Formula & Symmetry & Method & Remark & N(E) within ~0.2 eV of E_F [states/eV per atom] \\
\hline
Sr2Ge3Al5 & P-4m2 & r2SCAN & doubtful & 0.362 \\